First-principles data

CdHf2O5 [Cc], (310) surface | r²SCAN | surface energy 1.36 J/m²
Fe5BeB2 (iron beryllium boride) [I4/mcm], (213) slab | r²SCAN | surface energy 2.71 J/m²